Calculated properties

Formula  Symmetry  Case  Theory  Result
Cd3 Na2 O6 Sn1  C2/m, no. 12  oxygen vacancy  the study of a defect in HSE06 (with r2SCAN's lattice and size correction)  EC − ED (HSE06) 0.14 eV
Ga2 Mg1 Se4  P2/m, no. 10  selenium vacancy  the study of a defect in HSE06 (with r2SCAN+rVV10's lattice and size correction)  EC − ED (HSE06) 1.62 eV; ΔE between deepest V_anion level and nearest band edge (HSE06) 0.53 eV